## PdSnSe₄ (space group P2₁/c, monoclinic)
DFT-HSE06 results
remark: doubtful: it includes the strain energy of another functional's geometry
E_f: -0.22 eV/atom

## Ni₄SnSb (space group P4mm, tetragonal)
DFT-r2SCAN results
remark: without LO-TO splitting
top zone-centre optical mode: 242 cm-1

## Ge13SiC2 (space group Cm), -3% uniaxial strain along [001], other dimensions held
HISS results
remark: doubtful: the k-points may have missed a band edge, or a crossing of bands
computed band gap E_g: 0.16 eV

## Ag₂Cu₂Al (space group Imm2, orthorhombic), -3% uniaxial strain along [100]
DFT-r2SCAN results
atomic volume: 14.4 Å^3/atom

## Y2Cr2C3 (space group C2/m), -1% biaxial strain in the (001) plane
DFT-HSE06 results
atomic volume: 13.0 Å^3/atom

## Ni₃Zn (space group I4/mmm, tetragonal)
r²SCAN+rVV10 results
atomic volume: 10.9 Å^3/atom

## antiperovskite tetramanganese nitride
DFT-HSE06 results
E_f: 0.02 eV/atom
measured: formation enthalpy = -128.53 kJ/mol, or -0.26643 eV/atom (298 K)

## rhenium hexachloride (space group P3̄1m, trigonal), -1% biaxial strain in the (0001) plane
TASK results
net magnetization: 0.14 μ_B/atom